Calculations on 3R-MoS2 (R3m) with r2SCAN+rVV10 (remark: doubtful) yield an electron effective mass of 0.66 m₀. Experimentally, MoS2 (P63/mmc) has an electron mass of 0.85 m_e (approximate, electron-doped surface layer, density of order 1e13 cm-2, ARPES). With r2SCAN+rVV10, we obtain for WMoS₂Se₂ (P6̄m2, No. 187) (under biaxial strain of +1.5% in the (0001) plane) an electron effective mass of 0.41 m₀. With PBEsol, we obtain for B₂NP (P3m1, No. 156) an electron effective mass of 0.41 m₀. Calculations on Zn₂GeSiN₄ (Pc, No. 7) (+2.25% biaxial strain in (001), no Poisson relaxation) with PBEsol yield an electron effective mass of 0.23 m₀. With PBEsol, we obtain for ZnPbF₄ (Cmc2₁, No. 36) an electron effective mass of 0.88 m₀. With r²SCAN, we obtain for Cd₂PbSeTe₂ (Cm, No. 8) an electron effective mass of 0.34 m₀. With PBE, we obtain for Ge2SiN4 (R3m) an electron effective mass of 0.38 m₀. Calculations on CdMnS2 (C2/m) with PBE yield an electron effective mass of 0.47 m₀. Calculations on ordered Sn₀.₂₅Ge₀.₇₅O₂ (Cmmm, No. 65) (ε_[001] = -4.5%, uniaxial) with PBEsol yield an electron effective mass of 0.20 m₀. With r²SCAN, we obtain for a nanosheet of SnO (cell parameters taken from PbO) an electron effective mass of 0.51 m₀. With LDA, we obtain for Sn₂SeH₂ (C2/m, No. 12) an electron effective mass of 0.27 m₀. With PW91, we obtain for Mg2Cd2Te3Se (C2) (-1.5% biaxial strain in the (001) plane, other dimensions held) an electron effective mass of 0.14 m₀. With PBE, we obtain for NbCo₃Li₂O₈ (R3̄m, No. 166) (ε_[11̄00] = -1%, uniaxial) (remark: doubtful) an electron effective mass of 1.30 m₀. Calculations on a nanosheet of CdSeMoO₆ (-3% equibiaxial in-plane strain) with PBEsol yield an electron effective mass of 1.43 m₀. With PBE+D3(BJ), we obtain for Mg2H2SiO5 (Imm2) an electron effective mass of 0.47 m₀. With r²SCAN, we obtain for Ba2ZrTiO6 (Pmm2) (-0.75% uniaxial strain along [001]) an electron effective mass of 1.68 m₀.